Computed values

## Mg3Au4Ga2 (#12)
r²SCAN results
partial DOS of Au 5d states at EF per eV and Au atom: 0.066
partial DOS of Ga 4s states at EF per eV and Ga atom: 0.081
partial DOS of Ga 4p states at EF per eV and Ga atom: 0.45

## Ba2Rh2Zn (#71)
r²SCAN results
partial DOS of Ba 5d states at EF per eV and Ba atom: 0.30
partial DOS of Rh 4d states at EF per eV and Rh atom: 0.29
partial DOS of Zn 3d states at EF per eV and Zn atom: 0.012

## La2Ge (#62)
r²SCAN results
partial DOS of La 5d states at EF per eV and La atom: 0.76
partial DOS of La 4f states at EF per eV and La atom: 0.065
partial DOS of Ge 4s states at EF per eV and Ge atom: 0.008
partial DOS of Ge 4p states at EF per eV and Ge atom: 0.16

## Ag4SbSe4 (#12)
r2SCAN+rVV10 results
partial DOS of Ag 4d states at EF per eV and Ag atom: 0.11
partial DOS of Sb 5s states at EF per eV and Sb atom: 0.20
partial DOS of Sb 5p states at EF per eV and Sb atom: 0.081
partial DOS of Se 4p states at EF per eV and Se atom: 0.47

## Ca2PtGe3 (#8)
r²SCAN results
partial DOS of Ca 3d states at EF per eV and Ca atom: 0.15
partial DOS of Pt 5d states at EF per eV and Pt atom: 0.17
partial DOS of Ge 4s states at EF per eV and Ge atom: 0.037
partial DOS of Ge 4p states at EF per eV and Ge atom: 0.25

## Sc2Zn3Ga (#25)
r²SCAN results
partial DOS of Sc 3d states at EF per eV and Sc atom: 1.03
partial DOS of Zn 3d states at EF per eV and Zn atom: 0.015
partial DOS of Ga 4s states at EF per eV and Ga atom: 0.013
partial DOS of Ga 4p states at EF per eV and Ga atom: 0.24

## ScHfCS (P-3m1)
r²SCAN results
partial DOS of Sc 3d states at EF per eV and Sc atom: 0.49
partial DOS of Hf 5d states at EF per eV and Hf atom: 0.28
partial DOS of C 2p states at EF per eV and C atom: 0.031
partial DOS of S 3p states at EF per eV and S atom: 0.031

## CeFe2Al8 (#55)
r²SCAN results
partial DOS of Ce 5d states at EF per eV and Ce atom: 0.16
partial DOS of Ce 4f states at EF per eV and Ce atom: 1.67
partial DOS of Fe 3d states at EF per eV and Fe atom: 0.35
partial DOS of Al 3p states at EF per eV and Al atom: 0.074

## Ca2ScZrO6 (P21/c)
r²SCAN results
partial DOS of Ca 3d states at EF per eV and Ca atom: 0.065
partial DOS of Sc 3d states at EF per eV and Sc atom: 0.056
partial DOS of Zr 4d states at EF per eV and Zr atom: 0.047
partial DOS of O 2p states at EF per eV and O atom: 1.09

## MnPd6Ga2 (#12)
r²SCAN results
partial DOS of Mn 3d states at EF per eV and Mn atom: 0.19
partial DOS of Pd 4d states at EF per eV and Pd atom: 0.36
partial DOS of Ga 4s states at EF per eV and Ga atom: 0.091
partial DOS of Ga 4p states at EF per eV and Ga atom: 0.46

## KAu5 (#191)
r²SCAN results
partial DOS of Au 5d states at EF per eV and Au atom: 0.071

## Ba3Rh4Ge16 (I4/mmm)
r²SCAN results
partial DOS of Ba 5d states at EF per eV and Ba atom: 0.28
partial DOS of Rh 4d states at EF per eV and Rh atom: 0.43
partial DOS of Ge 4s states at EF per eV and Ge atom: 0.059
partial DOS of Ge 4p states at EF per eV and Ge atom: 0.42

## BaCo2In9 (#191)
r²SCAN results
partial DOS of Ba 5d states at EF per eV and Ba atom: 0.20
partial DOS of Co 3d states at EF per eV and Co atom: 0.32
partial DOS of In 5s states at EF per eV and In atom: 0.021
partial DOS of In 5p states at EF per eV and In atom: 0.11

## Sc5Ru3 (#193)
r²SCAN results
partial DOS of Sc 3d states at EF per eV and Sc atom: 0.49
partial DOS of Ru 4d states at EF per eV and Ru atom: 0.57

## Sc3Pd2Al3Si (#189)
r²SCAN results
partial DOS of Sc 3d states at EF per eV and Sc atom: 0.51
partial DOS of Pd 4d states at EF per eV and Pd atom: 0.097
partial DOS of Al 3p states at EF per eV and Al atom: 0.21
partial DOS of Si 3p states at EF per eV and Si atom: 0.081

## Ba14Au6N3 (#156)
r²SCAN results
partial DOS of Ba 5d states at EF per eV and Ba atom: 0.60
partial DOS of Au 5d states at EF per eV and Au atom: 0.022
partial DOS of N 2p states at EF per eV and N atom: 0.12

## YScPd2Ga2 (#164)
r²SCAN results
partial DOS of Y 4d states at EF per eV and Y atom: 0.57
partial DOS of Sc 3d states at EF per eV and Sc atom: 0.68
partial DOS of Pd 4d states at EF per eV and Pd atom: 0.21
partial DOS of Ga 4s states at EF per eV and Ga atom: 0.023
partial DOS of Ga 4p states at EF per eV and Ga atom: 0.60

## Ca6Ir2Au (#71)
r²SCAN results
partial DOS of Ca 3d states at EF per eV and Ca atom: 0.29
partial DOS of Ir 5d states at EF per eV and Ir atom: 0.28
partial DOS of Au 5d states at EF per eV and Au atom: 0.034

## Y2Ni3GaSn4 (#115)
r²SCAN results
partial DOS of Y 4d states at EF per eV and Y atom: 0.49
partial DOS of Ni 3d states at EF per eV and Ni atom: 0.38
partial DOS of Ga 4s states at EF per eV and Ga atom: 0.046
partial DOS of Ga 4p states at EF per eV and Ga atom: 0.14
partial DOS of Sn 5s states at EF per eV and Sn atom: 0.020
partial DOS of Sn 5p states at EF per eV and Sn atom: 0.24

## Ba2Au (P-3m1)
r2SCAN+rVV10 results
partial DOS of Ba 5d states at EF per eV and Ba atom: 0.80
partial DOS of Au 5d states at EF per eV and Au atom: 0.023

## La2Zn6Ge3 (#189)
r²SCAN results
partial DOS of La 5d states at EF per eV and La atom: 0.20
partial DOS of La 4f states at EF per eV and La atom: 0.029
partial DOS of Zn 3d states at EF per eV and Zn atom: 0.002
partial DOS of Ge 4s states at EF per eV and Ge atom: 0.008
partial DOS of Ge 4p states at EF per eV and Ge atom: 0.046

## LaMg4Pd2 (#136)
r²SCAN results
partial DOS of La 5d states at EF per eV and La atom: 1.29
partial DOS of La 4f states at EF per eV and La atom: 0.094
partial DOS of Pd 4d states at EF per eV and Pd atom: 0.12

## LaPt3Sn (#99)
r²SCAN results
partial DOS of La 5d states at EF per eV and La atom: 0.41
partial DOS of La 4f states at EF per eV and La atom: 0.068
partial DOS of Pt 5d states at EF per eV and Pt atom: 0.17
partial DOS of Sn 5s states at EF per eV and Sn atom: 0.055
partial DOS of Sn 5p states at EF per eV and Sn atom: 0.40

## SrCaAu2 (P4/mmm)
r²SCAN results
partial DOS of Sr 4d states at EF per eV and Sr atom: 0.87
partial DOS of Ca 3d states at EF per eV and Ca atom: 0.63
partial DOS of Au 5d states at EF per eV and Au atom: 0.050

## Dy3Rh3Ga8 (#71)
r²SCAN results
partial DOS of Dy 5d states at EF per eV and Dy atom: 0.58
partial DOS of Rh 4d states at EF per eV and Rh atom: 0.70
partial DOS of Ga 4s states at EF per eV and Ga atom: 0.031
partial DOS of Ga 4p states at EF per eV and Ga atom: 0.34

## NbNi (#166)
r²SCAN results
partial DOS of Nb 4d states at EF per eV and Nb atom: 0.93
partial DOS of Ni 3d states at EF per eV and Ni atom: 0.67

## Sr2MgIn12 (P4/nbm)
r²SCAN results
partial DOS of Sr 4d states at EF per eV and Sr atom: 0.20
partial DOS of In 5s states at EF per eV and In atom: 0.043
partial DOS of In 5p states at EF per eV and In atom: 0.18

## La2Pd3InSn4 (#115)
r²SCAN results
partial DOS of La 5d states at EF per eV and La atom: 0.53
partial DOS of La 4f states at EF per eV and La atom: 0.10
partial DOS of Pd 4d states at EF per eV and Pd atom: 0.19
partial DOS of In 5s states at EF per eV and In atom: 0.039
partial DOS of In 5p states at EF per eV and In atom: 0.14
partial DOS of Sn 5s states at EF per eV and Sn atom: 0.041

## Nb2PtSi2 (#12)
r²SCAN results
partial DOS of Nb 4d states at EF per eV and Nb atom: 0.37
partial DOS of Pt 5d states at EF per eV and Pt atom: 0.086
partial DOS of Si 3p states at EF per eV and Si atom: 0.046

## Sc5NiTe2 (#55)
r²SCAN results
partial DOS of Sc 3d states at EF per eV and Sc atom: 1.04
partial DOS of Ni 3d states at EF per eV and Ni atom: 0.41
partial DOS of Te 5s states at EF per eV and Te atom: 0.007
partial DOS of Te 5p states at EF per eV and Te atom: 0.067

## HfTi2Ni3PdAs4 (#6)
r²SCAN results
partial DOS of Hf 5d states at EF per eV and Hf atom: 0.15
partial DOS of Ti 3d states at EF per eV and Ti atom: 0.34
partial DOS of Ni 3d states at EF per eV and Ni atom: 0.14
partial DOS of Pd 4d states at EF per eV and Pd atom: 0.058
partial DOS of As 4s states at EF per eV and As atom: 0.003
partial DOS of As 4p states at EF per eV and As atom: 0.057

## Rh2PtZn8 (Immm)
r²SCAN results
partial DOS of Rh 4d states at EF per eV and Rh atom: 0.44
partial DOS of Pt 5d states at EF per eV and Pt atom: 0.19
partial DOS of Zn 3d states at EF per eV and Zn atom: 0.007